When Ru on La's site in hexagonal La2O3 (space group P-3m1) is calculated with DD-RSH-CAM, the distance from the Ru atom to its nearest neighbour, O (charge +5) is 1.85 Å, the displacement of the Ru atom from the lattice site (charge +5) is 0.57 Å, the distance from the Ru atom to its nearest neighbour, O (charge +2) is 1.99 Å, the displacement of the Ru atom from the lattice site (charge +2) is 0.26 Å, the distance from the Ru atom to its nearest neighbour, O (charge 0) is 1.93 Å and the displacement of the Ru atom from the lattice site (charge 0) is 0.99 Å. When the reaction [Fe(H$_{2}$O)$_{6}$]³⁺ + C$_{3}$H$_{3}$N$_{2}$⁻ ⇌ [Fe(C$_{3}$H$_{4}$N$_{2}$)(OH)(H$_{2}$O)$_{4}$]²⁺ + H$_{2}$O in aqueous solution (ligand, in any protonation state: pyrazole) is calculated with PBE0-D3(BJ)/SMD//B3LYP-D4 with 12 explicit outer waters (remark: the same calculation in ωB97M-V/SMD missed its lab check; the method's mean absolute error on like measurements is 2.2 log units), the log10 of the binding constant at 25 °C is 13.2. When a Si atom (in SiH; bonded to H, and to 3 Mo of the surface) of reacted SiH2Cl2 (split into SiH2 (on Mo) and 2 × Cl (on Mo)) on clean Mo(110) surface (coverage 0.89 × 10¹⁴ cm⁻²) is calculated with r²SCAN ΔSCF on r²SCAN+rVV10 geometries (remark: not checked against measurements; other products may be lower), the core-level Si 2p3/2 binding-energy shift (relative to Si bonded to 2 H and 2 Cl in gaseous SiH2Cl2, after adding the adsorbate-free surface's work function) is -5.22 eV, the initial-state part of the Si 2p3/2 shift (relative to Si bonded to 2 H and 2 Cl in gaseous SiH2Cl2, after adding the adsorbate-free surface's work function) is -1.56 eV and the final-state (screening) part of the Si 2p3/2 shift (relative to Si bonded to 2 H and 2 Cl in gaseous SiH2Cl2, after adding the adsorbate-free surface's work function) is -3.66 eV. When interstitial H in amorphous InGaZnO4 of low density (4.75 g/cm³) (mean over sites) is calculated with HSE06 + transition-state theory with r²SCAN prefactors (remark: a learned potential made the glass; not checked against measurements; in r2SCAN it would probably ionise first at some sites), the log10 of the lowest-barrier hop's rate per second (charge -1, H moves among the metals, at 100 °C) is 3.6, the log10 of the lowest-barrier hop's rate per second (charge -1, H moves among the metals, at 250 °C) is 6.3 and the log10 of the lowest-barrier hop's rate per second (charge -1, H moves among the metals, at 400 °C) is 7.8. We ran r2SCAN on Y on Al's site in GaAl7N8 (space group Cm) (an ordered alloy, on the 2a site with 4 N neighbours at a mean 1.90 Å) and found that its Bader charge of the Y atom (defect charge 0) is 1.97 e. When TiO$_{2}$:Ca,F (α-PbO$_{2}$ structure, 1 Ca_Ti and 2 F_O per cell of 16 f.u.) (lowest-energy configuration found, zero stress) is calculated with PBEsol (remark: the same calculation in r2SCAN+rVV10 missed its lab check; the rutile cell can't hold a distortion that may lower it; these methods wrongly put other TiO2 phases below rutile; the α-PbO2-type cell's phonons weren't tested), the energy relative to the rutile phase is -26.4 meV per formula unit. When the gas-phase reaction Ta(allyl)Cl4 → TaCl4 + allyl is calculated with r²SCAN-D4//PBE0-D3(BJ) (remark: not checked against measurements), the bond dissociation enthalpy at 298 K is 162.6 kJ/mol. We ran optB88-vdW//r²SCAN+rVV10 on the reaction N-H* + Ru(EtCp)2 → N-Ru(EtCp)* + EtCpH (Ru(EtCp)2 = bis(ethylcyclopentadienyl)ruthenium) at a full inhibitor layer of butanoic acid (bound by nPrCOOH + NH2* → C4H7O2* + NH3; 4.3 per nm²), less one molecule per cell, on a-Si$_{3}$N$_{4}$ with 4.3 NH$_{2}$/nm² and 4.3 NH/nm² (in-plane cell area 1.16 nm²) (remark: not checked against measurements; its edge-sharing tetrahedra may be unusually reactive; one patch of a glass that a learned potential made; the slab has a lower form) and found that its reaction energy (from the separated reactants to the adsorbed products) is 1.60 eV. When the gas-phase dissociative electron attachment e⁻ + YCl3(SMe2) → YCl2(SMe2) + Cl⁻ is calculated with r²SCAN-D4//ωB97X-D3(BJ) (remark: not checked against measurements), the thermochemical threshold energy at 0 K is 2.13 eV. We ran r2SCAN on interstitial F in bixbyite In2O3 (space group Ia-3) (in its lowest form at each charge) (remark: not checked against measurements) and found that its lowest principal value of the elastic dipole (positive if it expands the crystal) (charge -1, Fermi level at the valence band top) is 4.2 eV, its middle principal value of the elastic dipole (positive if it expands the crystal) (charge -1, Fermi level at the valence band top) is 8.1 eV and its highest principal value of the elastic dipole (positive if it expands the crystal) (charge -1, Fermi level at the valence band top) is 8.1 eV. When substitutional B on a threefold-coordinated Si site with three Si neighbors near the HfO$_{2}$/Si(001) interface (at a depth of 0.6 Å in Si, measured from interface 1 between its upper (001) face and HfO$_{2}$) is calculated with HISS (remark: one site in one model; the same calculation in HSE06 missed its lab check), the transition level above valence band of Si (0/-1) is 1.12 eV. We ran PBEsol on HSE06 geometries on the model's 2 O atoms bonded to three Ga and one Zn in the amorphous InGaZnO4 in a stack of amorphous HfO$_{2}$ film on amorphous InGaZnO$_{4}$ (remark: atoms' shifts narrowly missed their lab check; one small model of the interface) and found that its mean initial-state O 1s binding-energy shift (relative to the mean line inside the amorphous InGaZnO4) is 0.27 eV, its lowest initial-state O 1s binding-energy shift (relative to the mean line inside the amorphous InGaZnO4) is 0.21 eV and its highest initial-state O 1s binding-energy shift (relative to the mean line inside the amorphous InGaZnO4) is 0.34 eV. We ran r²SCAN on HSE06 geometries on the Zr vacancy ($\mathrm{V_{Zr}}$) in baddeleyite (ZrO$_{2}$) (charge -3, spin 1/2, about C1 symmetry, nucleus: O with 2 Zr at 2.06 to 2.12 Å and 1 O at 2.20 Å, with the most spin) (remark: this charge is never the stable one) and found that its quadrupole coupling eQVzz/h of ¹⁷O is -12.1 MHz and its net spin on the atom (in its Voronoi cell) is 0.747 electrons. When one impact of a neutral 8 eV He atom on bare W(100) (incident along the normal, on a line that passes 1.45 Å from W at the top and 1.35 Å from W 1.5 Å below the top, slab at 0 K, depths below the host's highest atom, negative above it) is calculated with r²SCAN molecular dynamics (remark: one trajectory, not a mean), the kinetic energy of the projectile (at 18.9 fs) is 3.64 eV, the kinetic energy of the projectile (at 24.3 fs) is 2.06 eV, the kinetic energy of the projectile (at 56.8 fs) is 0.14 eV, the kinetic energy of the projectile (at 87.4 fs) is 2.70 eV, the kinetic energy of the projectile (at 102.3 fs) is 4.16 eV and the kinetic energy of the projectile (at 111.4 fs) is 4.25 eV. We ran r²SCAN-D4//ωB97X-D3(BJ) on the gas-phase ion-pair formation e⁻ + GeMe3(OCH2CF3) → GeMe3⁺ + OCH2CF3⁻ + e⁻ (remark: not checked against measurements) and found that its thermochemical threshold energy at 0 K is 7.93 eV. We ran HSE06 on r²SCAN+rVV10 geometries on an unsupported (101) nanosheet comprising 7 cationic layers of m-Hf$_{0.5}$Zr$_{0.5}$O$_{2}$ (P21/c) (Hf and Zr ordered on alternating planes, unpassivated) (remark: not checked against measurements; the k-mesh can miss a band edge) and found that its ionisation energy (mean of both faces) is 7.12 eV, its electron affinity (mean of both faces) is 1.56 eV and its calculated band gap (counting any surface states) is 5.56 eV.